Calculated properties

We ran ωB97M-V//r2SCAN+rVV10 on the reaction O-H* + Ru(tmm)(CO)3 → O-Ru(CO)3(tmm·H)* (Ru(tmm)(CO)3 = tricarbonyl(trimethylenemethane)ruthenium) at a full inhibitor layer of methanesulfonic acid (bound by MeSO3H + OH* → CH3SO3* + H2O; 3.4 per nm²), less one molecule per cell, on a-SiO2 with an OH site density of 4.1 sites/nm² (slab cell with a surface area of 1.45 nm²) (remark: not checked against measurements; from a constrained structure, not a true saddle; one patch of a glass that a learned potential made; the slab has a lower form) and found that its transition-state energy (relative to the separated reactants) is 0.71 eV, its activation barrier (from the adsorbed state) is 1.57 eV and its shift of the transition-state energy by the inhibitor (inhibited less uninhibited surface, each at its best site) is 0.58 eV. We ran RPBE//r2SCAN+rVV10 on the reaction Ru(dmpd)2 → C14H21Ru* + H* (by C-H scission; Ru(dmpd)2 = bis(2,4-dimethylpentadienyl)ruthenium) on clean Mo(110) (slab cell with a surface area of 1.12 nm²) (remark: r2SCAN+rVV10 missed its lab check on barriers) and found that its transition-state energy (relative to the separated reactants) is -0.61 eV.